DFT results

HSE06 gives Ba1 Br2 H1 [P2/m] a computed largest eigenvalue gap in the neighborhood of the Fermi level of 5.789 eV and a computed occupied-unoccupied gap of 5.789 eV. SevenNet-0 (machine-learned potential) gives a neutral Ag-on-Al antisite in Sc4Ag2ZnAl [R-3m] (32-atom cell, from the pure elements) an energy of formation of 0.39 eV. HSE06 gives ordered Sr$_{1.5}$Ca$_{0.5}$GeO$_{4}$ [Amm2] a mass per unit volume of 5.398 g cm⁻³, an average nearest-neighbor distance of 2.053 Å, an a-axis length of 5.390 Å, a lattice parameter b of 5.389 Å, a lattice parameter c of 12.21 Å and an average distance between Ca and its 9 nearest neighbours of 2.598 Å. WC predicts that a (10$\bar{1}$1)-oriented surface of Cu6 Zn1 [R$\bar{3}$] (12.7 Å film) has a DOS near E$_{F}$ (about ±0.2 eV) of 0.311 states/eV per atom.